DFT results

At the DFT-LDA level, Hf₃Cu₄Ga₂ in P6̄2m, hexagonal shows an E_f of -0.37 eV atom⁻¹.
At the SevenNet-l3i5 (machine-learned potential) level, BeGeF₄ in Pnma, orthorhombic (remark: doubtful: it includes the strain energy of another functional's geometry) shows an E_f of -2.69 eV atom⁻¹.